## Σ5 (210)[001] symmetric tilt grain boundary in CsCl-type NiAl, normal tension at 0 K, lateral dimensions held fixed, 88-site periodic bicrystal, 5.7 Å narrowest, boundaries 14 Å apart, 450 eV basis cutoff, strain taken against the clean bicrystal's length
DFT-r2SCAN results
distance between the Al-Ni neighbours that the load stretches most (at 0% strain): 2.64 Å
distance from the center of the largest void to the nearest nucleus at 0% strain: 1.9 Å